Simulation summary

* Cu2ScInO4 in P-3m1: r²SCAN K/μ 3.29, longitudinal elastic wave velocity (v_l) 6.08 km/s, shear wave velocity 2.83 km/s, Debye velocity 3.18 km/s, Debye temperature (Θ_D) 401 K, minimum lattice contribution to the thermal conductivity 1.2 W/(m K)
* Y2HfZrN4 in P2/m: r²SCAN (remark: metallic, and in good metals electrons carry most of the heat) K/μ 1.37, longitudinal elastic wave velocity (v_l) 7.34 km/s, shear wave velocity 4.46 km/s, Debye velocity 4.93 km/s, Debye temperature (Θ_D) 624 K, minimum lattice contribution to the thermal conductivity 1.6 W/(m K)
* η-carbide-type Ti4Cu2O: r²SCAN (remark: metallic, and in good metals electrons carry most of the heat) K/μ 1.91, longitudinal elastic wave velocity (v_l) 6.85 km/s, shear wave velocity 3.80 km/s, Debye velocity 4.23 km/s, Debye temperature (Θ_D) 533 K, minimum lattice contribution to the thermal conductivity 1.4 W/(m K)
* Ba3CuAu3 in Imm2: r²SCAN (remark: metallic, and in good metals electrons carry most of the heat) K/μ 2.18, longitudinal elastic wave velocity (v_l) 2.60 km/s, shear wave velocity 1.39 km/s, Debye velocity 1.55 km/s, Debye temperature (Θ_D) 147 K, minimum lattice contribution to the thermal conductivity 0.30 W/(m K)
* Ca4Ni3Zn in Pmm2: r²SCAN (remark: metallic, and in good metals electrons carry most of the heat) K/μ 1.96, longitudinal elastic wave velocity (v_l) 4.43 km/s, shear wave velocity 2.44 km/s, Debye velocity 2.72 km/s, Debye temperature (Θ_D) 286 K, minimum lattice contribution to the thermal conductivity 0.64 W/(m K)
* BaMg3(CO3)4 in R32: r²SCAN K/μ 2.36, longitudinal elastic wave velocity (v_l) 6.70 km/s, shear wave velocity 3.48 km/s, Debye velocity 3.90 km/s, Debye temperature (Θ_D) 523 K, minimum lattice contribution to the thermal conductivity 1.5 W/(m K)
* La2CoPt3Si4 in P-4m2: r²SCAN (remark: metallic, and in good metals electrons carry most of the heat) K/μ 2.09, longitudinal elastic wave velocity (v_l) 4.94 km/s, shear wave velocity 2.67 km/s, Debye velocity 2.98 km/s, Debye temperature (Θ_D) 339 K, minimum lattice contribution to the thermal conductivity 0.84 W/(m K)
* Ti5Ir6Cu in Immm: r²SCAN (remark: metallic, and in good metals electrons carry most of the heat) K/μ 2.48, longitudinal elastic wave velocity (v_l) 5.17 km/s, shear wave velocity 2.65 km/s, Debye velocity 2.97 km/s, Debye temperature (Θ_D) 362 K, minimum lattice contribution to the thermal conductivity 0.98 W/(m K)
* MgPt8 in I4/mmm: r²SCAN (remark: metallic, and in good metals electrons carry most of the heat) K/μ 2.76, longitudinal elastic wave velocity (v_l) 4.33 km/s, shear wave velocity 2.14 km/s, Debye velocity 2.40 km/s, Debye temperature (Θ_D) 289 K, minimum lattice contribution to the thermal conductivity 0.78 W/(m K)
* PbPdSi(P2O7)2 in P2_1/m: r²SCAN K/μ 1.39, longitudinal elastic wave velocity (v_l) 5.34 km/s, shear wave velocity 3.24 km/s, Debye velocity 3.58 km/s, Debye temperature (Θ_D) 466 K, minimum lattice contribution to the thermal conductivity 1.3 W/(m K)
* Ba5Er8Zn4O21 in I4/m: r²SCAN K/μ 2.11, longitudinal elastic wave velocity (v_l) 5.21 km/s, shear wave velocity 2.81 km/s, Debye velocity 3.13 km/s, Debye temperature (Θ_D) 389 K, minimum lattice contribution to the thermal conductivity 1.0 W/(m K)
* La4N2Te2Se in C2/m: r2SCAN+rVV10 K/μ 1.91, longitudinal elastic wave velocity (v_l) 3.79 km/s, shear wave velocity 2.11 km/s, Debye velocity 2.35 km/s, Debye temperature (Θ_D) 232 K, minimum lattice contribution to the thermal conductivity 0.49 W/(m K)
* Ca2MnRh3 in R-3m: r²SCAN (remark: metallic, and in good metals electrons carry most of the heat) K/μ 2.41, longitudinal elastic wave velocity (v_l) 4.97 km/s, shear wave velocity 2.57 km/s, Debye velocity 2.88 km/s, Debye temperature (Θ_D) 328 K, minimum lattice contribution to the thermal conductivity 0.82 W/(m K)
* Ti5GaSi2 in I4/mcm: r²SCAN (remark: metallic, and in good metals electrons carry most of the heat) K/μ 1.56, longitudinal elastic wave velocity (v_l) 7.08 km/s, shear wave velocity 4.16 km/s, Debye velocity 4.61 km/s, Debye temperature (Θ_D) 548 K, minimum lattice contribution to the thermal conductivity 1.4 W/(m K)
* Mn2TeS6 in C2/m: r2SCAN+rVV10 K/μ 1.77, longitudinal elastic wave velocity (v_l) 4.01 km/s, shear wave velocity 2.28 km/s, Debye velocity 2.53 km/s, Debye temperature (Θ_D) 275 K, minimum lattice contribution to the thermal conductivity 0.63 W/(m K)
* Sr2NI in R-3m: r2SCAN+rVV10 K/μ 1.62, longitudinal elastic wave velocity (v_l) 4.23 km/s, shear wave velocity 2.46 km/s, Debye velocity 2.73 km/s, Debye temperature (Θ_D) 272 K, minimum lattice contribution to the thermal conductivity 0.57 W/(m K)